## O₂W (space group No. 194), 2D sheet, 4 ML
LDA results
VBM depth below vacuum: 6.44 eV

## Al₃Ni (space group No. 12)
GGA-PBEsol results
minimum nearest-neighbour distance: 2.550 angstrom

## Sn2ScBiSb2Te8, sheet
optB88-vdW results
remark: doubtful
E_vac − E_CBM: 4.09 eV

## AsGa₃In₃P₂Sb₃ (space group No. 6)
HSE results
remark: doubtful: it includes the strain energy of another functional's geometry
mixing energy relative to InGaAsSb and InGaPSb in the Pm structure: 3.484 meV per atom

## O₄SiTi (space group No. 216), Sb substitutional on Ti, 1-in-4 replacement
GGA-PBEsol results
M_tot per cell: 1 Bohr magnetons
largest on-site spin moment: 0.152 Bohr magnetons

## HfSTe (space group P3m1), sheet, 2 layers
vdW-DF-C09 results
cleaving energy: 0.42 J/m^2

## RhPtPb4 (space group I422)
LDA results
calculated band gap: 0.00 eV

## EuGe2-type CaSi₂ (space group No. 164), (112̄0) surface, 5.8 Å slab
GGA-PBE results
E_vac − E_F: 4.01 eV